Simulation summary

| compound | symmetry | system | theory | E_vac − EF [eV] |
|---|---|---|---|---|
| La2Ni2In | Pbam | (010) surface, ending in La over Ni | r2SCAN | 2.52 |
| YbNi3 | R-3m | (10-11) surface, ending in Ni over Yb | r2SCAN | 3.32 |